First-principles data

Q: What does PBEsol on r2SCAN geometries give for the model's only N atom bonded to four Ti and one Si in the electrode in a stack of amorphous SiO2 between TiN(001) electrodes with 1.7 more O per nm² (remark: atoms' shifts narrowly missed their lab check; one small model of the interface)?
A: The initial-state N 1s CLS vs. the electrode-interior average is -0.59 eV.